Relaxed structures from a DFT study of HI adsorbed on Mo(110) precovered with 5.3 I per nm²

They can include metastable forms and reference structures, such as a clean host or a free molecule. Learned potentials proposed many of the starting structures, and made any amorphous part.

A slab (HI7Mo64), relaxed in rev-vdW-DF2 with the first 32 atoms held:
72
Lattice="10.9074 0 0 -3.6358 10.2836 0 0 0 25" pbc="T T F"
Mo 0 0 6
Mo 2.727 0 6
Mo 5.454 0 6
Mo 8.181 0 6
Mo -0.909 2.571 6
Mo 1.818 2.571 6
Mo 4.545 2.571 6
Mo 7.272 2.571 6
Mo -1.818 5.142 6
Mo 0.909 5.142 6
Mo 3.636 5.142 6
Mo 6.363 5.142 6
Mo -2.727 7.713 6
Mo 0 7.713 6
Mo 2.727 7.713 6
Mo 5.454 7.713 6
Mo 0.909 1.285 8.226
Mo 3.636 1.285 8.226
Mo 6.363 1.285 8.226
Mo 9.089 1.285 8.226
Mo 0 3.856 8.226
Mo 2.727 3.856 8.226
Mo 5.454 3.856 8.226
Mo 8.181 3.856 8.226
Mo -0.909 6.427 8.226
Mo 1.818 6.427 8.226
Mo 4.545 6.427 8.226
Mo 7.272 6.427 8.226
Mo -1.818 8.998 8.226
Mo 0.909 8.998 8.226
Mo 3.636 8.998 8.226
Mo 6.363 8.998 8.226
Mo 1.815 2.587 10.439
Mo 9.093 5.127 10.438
Mo 2.725 7.721 10.44
Mo 4.545 10.276 10.44
Mo 5.472 0.005 10.453
Mo 4.545 2.565 10.451
Mo 7.27 2.566 10.475
Mo 9.992 2.567 10.481
Mo 0.913 5.146 10.482
Mo 3.64 5.145 10.476
Mo 6.363 5.143 10.456
Mo -2.715 7.724 10.456
Mo -0.002 7.715 10.466
Mo 5.435 7.706 10.453
Mo -3.634 10.282 10.467
Mo -0.918 10.272 10.458
Mo 0.956 1.269 12.583
Mo 3.617 1.319 12.613
Mo 6.433 1.252 12.597
Mo 2.753 3.812 12.595
Mo 8.168 3.899 12.595
Mo -0.956 6.449 12.588
Mo 7.295 6.395 12.608
Mo 4.475 6.471 12.602
Mo 0.92 8.96 12.562
Mo 6.351 9.03 12.555
Mo 9.075 1.319 12.684
Mo -0.003 3.859 12.717
Mo 5.45 3.856 12.699
Mo 1.828 6.388 12.672
Mo -1.82 9 12.736
Mo 3.624 8.998 12.695
I -0.285 7.916 14.931
I -3.373 10.092 14.921
I 5.057 1.926 14.984
I 9.104 3.033 15.039
I 1.774 4.663 15.024
I 5.852 5.763 14.955
I 3.657 8.82 15.539
H 2.864 10.255 15.941

A slab (HI7Mo64), relaxed in rev-vdW-DF2 with the first 32 atoms held:
72
Lattice="10.9074 0 0 -3.6358 10.2836 0 0 0 25" pbc="T T F"
Mo 0 0 6
Mo 2.727 0 6
Mo 5.454 0 6
Mo 8.181 0 6
Mo -0.909 2.571 6
Mo 1.818 2.571 6
Mo 4.545 2.571 6
Mo 7.272 2.571 6
Mo -1.818 5.142 6
Mo 0.909 5.142 6
Mo 3.636 5.142 6
Mo 6.363 5.142 6
Mo -2.727 7.713 6
Mo 0 7.713 6
Mo 2.727 7.713 6
Mo 5.454 7.713 6
Mo 0.909 1.285 8.226
Mo 3.636 1.285 8.226
Mo 6.363 1.285 8.226
Mo 9.089 1.285 8.226
Mo 0 3.856 8.226
Mo 2.727 3.856 8.226
Mo 5.454 3.856 8.226
Mo 8.181 3.856 8.226
Mo -0.909 6.427 8.226
Mo 1.818 6.427 8.226
Mo 4.545 6.427 8.226
Mo 7.272 6.427 8.226
Mo -1.818 8.998 8.226
Mo 0.909 8.998 8.226
Mo 3.636 8.998 8.226
Mo 6.363 8.998 8.226
Mo 7.256 2.563 10.425
Mo 0.895 5.133 10.439
Mo 6.379 5.145 10.425
Mo 0.005 7.728 10.437
Mo 7.272 10.279 10.436
Mo 5.452 0.003 10.476
Mo 8.182 0.003 10.451
Mo -0.896 2.58 10.47
Mo 1.821 2.574 10.494
Mo 4.547 2.575 10.457
Mo 3.635 5.139 10.479
Mo 9.088 5.139 10.46
Mo 2.726 7.707 10.456
Mo 5.454 7.705 10.487
Mo 8.169 7.707 10.483
Mo -0.913 10.28 10.482
Mo 8.123 3.87 12.548
Mo -0.849 6.413 12.55
Mo 9.07 1.242 12.585
Mo 0.883 1.278 12.613
Mo 6.342 1.301 12.598
Mo 5.487 3.838 12.621
Mo 2.658 3.899 12.601
Mo 1.793 6.448 12.632
Mo 4.63 6.384 12.583
Mo 0.941 8.983 12.588
Mo 6.364 9.037 12.603
Mo 3.658 1.293 12.74
Mo 7.276 6.457 12.744
Mo -1.818 9.03 12.664
Mo 3.631 9.001 12.72
Mo -0.014 3.83 12.756
I -1.76 5.098 14.882
I 3.229 7.116 14.935
I 7.617 0.68 15.012
I 4.135 3.263 14.976
I -0.195 9.673 15.004
I 7.019 8.159 15.137
I 0.648 2.234 15.222
H 10.019 1.719 15.761

A slab (HI7Mo64), relaxed in rev-vdW-DF2 with the first 32 atoms held:
72
Lattice="10.9074 0 0 -3.6358 10.2836 0 0 0 25" pbc="T T F"
Mo 0 0 6
Mo 2.727 0 6
Mo 5.454 0 6
Mo 8.181 0 6
Mo -0.909 2.571 6
Mo 1.818 2.571 6
Mo 4.545 2.571 6
Mo 7.272 2.571 6
Mo -1.818 5.142 6
Mo 0.909 5.142 6
Mo 3.636 5.142 6
Mo 6.363 5.142 6
Mo -2.727 7.713 6
Mo 0 7.713 6
Mo 2.727 7.713 6
Mo 5.454 7.713 6
Mo 0.909 1.285 8.226
Mo 3.636 1.285 8.226
Mo 6.363 1.285 8.226
Mo 9.089 1.285 8.226
Mo 0 3.856 8.226
Mo 2.727 3.856 8.226
Mo 5.454 3.856 8.226
Mo 8.181 3.856 8.226
Mo -0.909 6.427 8.226
Mo 1.818 6.427 8.226
Mo 4.545 6.427 8.226
Mo 7.272 6.427 8.226
Mo -1.818 8.998 8.226
Mo 0.909 8.998 8.226
Mo 3.636 8.998 8.226
Mo 6.363 8.998 8.226
Mo 1.827 2.563 10.422
Mo 7.258 2.557 10.439
Mo 9.09 5.132 10.448
Mo 6.364 5.156 10.434
Mo -0.917 10.282 10.438
Mo 0.003 0.005 10.46
Mo 5.468 0.003 10.469
Mo 4.532 2.573 10.459
Mo 9.999 2.567 10.471
Mo 0.907 5.143 10.484
Mo 3.624 5.138 10.467
Mo -2.726 7.716 10.477
Mo 0.005 7.716 10.461
Mo 2.729 7.715 10.454
Mo 5.446 7.712 10.49
Mo 4.559 10.276 10.483
Mo 0.952 1.261 12.632
Mo 3.589 1.332 12.588
Mo 6.4 1.27 12.648
Mo 9.019 1.323 12.601
Mo 0.066 3.816 12.572
Mo 5.476 3.85 12.566
Mo 8.164 3.87 12.62
Mo 7.311 6.401 12.576
Mo 1.823 6.451 12.627
Mo -1.848 9.023 12.593
Mo 0.907 8.962 12.61
Mo 2.72 3.886 12.678
Mo -0.908 6.428 12.729
Mo 4.542 6.432 12.66
Mo 3.602 9.009 12.681
Mo 6.371 9.004 12.744
I 4.988 2.329 14.905
I -1.325 4.523 14.932
I 10.406 0.661 14.973
I 6.194 7.057 14.989
I -0.583 8.341 14.977
I 2.531 5.36 15.104
I 3.106 9.238 15.462
H 4.522 9.884 16.112

A slab (HI7Mo64), relaxed in rev-vdW-DF2 with the first 32 atoms held:
72
Lattice="10.9074 0 0 -3.6358 10.2836 0 0 0 25" pbc="T T F"
Mo 0 0 6
Mo 2.727 0 6
Mo 5.454 0 6
Mo 8.181 0 6
Mo -0.909 2.571 6
Mo 1.818 2.571 6
Mo 4.545 2.571 6
Mo 7.272 2.571 6
Mo -1.818 5.142 6
Mo 0.909 5.142 6
Mo 3.636 5.142 6
Mo 6.363 5.142 6
Mo -2.727 7.713 6
Mo 0 7.713 6
Mo 2.727 7.713 6
Mo 5.454 7.713 6
Mo 0.909 1.285 8.226
Mo 3.636 1.285 8.226
Mo 6.363 1.285 8.226
Mo 9.089 1.285 8.226
Mo 0 3.856 8.226
Mo 2.727 3.856 8.226
Mo 5.454 3.856 8.226
Mo 8.181 3.856 8.226
Mo -0.909 6.427 8.226
Mo 1.818 6.427 8.226
Mo 4.545 6.427 8.226
Mo 7.272 6.427 8.226
Mo -1.818 8.998 8.226
Mo 0.909 8.998 8.226
Mo 3.636 8.998 8.226
Mo 6.363 8.998 8.226
Mo 1.823 2.553 10.425
Mo 4.553 2.587 10.429
Mo 7.257 2.564 10.439
Mo -1.82 5.146 10.445
Mo -0.004 7.732 10.428
Mo 8.164 7.706 10.446
Mo 0.003 0.007 10.494
Mo 8.191 0 10.457
Mo -0.89 2.567 10.473
Mo 0.91 5.142 10.476
Mo 3.635 5.138 10.463
Mo 6.359 5.156 10.456
Mo 2.721 7.709 10.49
Mo 5.457 7.714 10.476
Mo -0.908 10.281 10.458
Mo 1.817 10.271 10.484
Mo 3.602 1.327 12.539
Mo 9.015 1.333 12.576
Mo 0.073 3.792 12.596
Mo 2.746 3.824 12.624
Mo 5.466 3.843 12.599
Mo 8.214 3.891 12.618
Mo -0.93 6.43 12.63
Mo 7.276 6.411 12.582
Mo 1.735 6.485 12.596
Mo -1.765 8.933 12.555
Mo 3.664 9 12.61
Mo 6.374 1.308 12.658
Mo 4.531 6.403 12.723
Mo 6.335 9.006 12.723
Mo 0.888 1.267 12.752
Mo 0.937 9.01 12.776
I 2.747 0.018 14.874
I -1.234 4.792 14.925
I 10.035 0.759 15.046
I 2.783 5.335 14.954
I 6.221 7.163 15.012
I 6.167 2.837 15.111
I 2.633 9.178 15.174
H 4.697 2.37 15.909

A slab (HI7Mo64), relaxed in rev-vdW-DF2 with the first 32 atoms held:
72
Lattice="10.9074 0 0 -3.6358 10.2836 0 0 0 25" pbc="T T F"
Mo 0 0 6
Mo 2.727 0 6
Mo 5.454 0 6
Mo 8.181 0 6
Mo -0.909 2.571 6
Mo 1.818 2.571 6
Mo 4.545 2.571 6
Mo 7.272 2.571 6
Mo -1.818 5.142 6
Mo 0.909 5.142 6
Mo 3.636 5.142 6
Mo 6.363 5.142 6
Mo -2.727 7.713 6
Mo 0 7.713 6
Mo 2.727 7.713 6
Mo 5.454 7.713 6
Mo 0.909 1.285 8.226
Mo 3.636 1.285 8.226
Mo 6.363 1.285 8.226
Mo 9.089 1.285 8.226
Mo 0 3.856 8.226
Mo 2.727 3.856 8.226
Mo 5.454 3.856 8.226
Mo 8.181 3.856 8.226
Mo -0.909 6.427 8.226
Mo 1.818 6.427 8.226
Mo 4.545 6.427 8.226
Mo 7.272 6.427 8.226
Mo -1.818 8.998 8.226
Mo 0.909 8.998 8.226
Mo 3.636 8.998 8.226
Mo 6.363 8.998 8.226
Mo 7.27 2.585 10.437
Mo 9.079 5.138 10.445
Mo -2.719 7.719 10.444
Mo 0.003 0.001 10.47
Mo 5.443 0.007 10.478
Mo -0.907 2.57 10.464
Mo 1.826 2.58 10.456
Mo 4.539 2.563 10.459
Mo 0.924 5.149 10.454
Mo 6.362 5.14 10.472
Mo 3.638 5.154 10.463
Mo -0.005 7.712 10.473
Mo 2.717 7.721 10.491
Mo 5.441 7.705 10.452
Mo -0.903 10.272 10.466
Mo 4.54 10.269 10.452
Mo 0.917 1.234 12.618
Mo 6.333 1.325 12.608
Mo 9.077 1.324 12.59
Mo 0.013 3.801 12.598
Mo 5.509 3.824 12.61
Mo 8.155 3.878 12.639
Mo 7.32 6.408 12.602
Mo -0.971 6.453 12.607
Mo -1.776 8.968 12.648
Mo 6.324 9.052 12.625
Mo 3.646 1.294 12.657
Mo 2.64 3.877 12.657
Mo 1.894 6.347 12.657
Mo 4.472 6.484 12.671
Mo 3.745 8.959 12.658
Mo 0.851 9.059 12.712
I 5.91 5.564 14.929
I 9.47 2.992 14.952
I 0.43 6.995 14.961
I -3.135 9.721 14.975
I 2.616 10.098 14.958
I 3.094 2.611 15.11
I 3.699 6.938 17.726
H 2.897 7.41 19.068
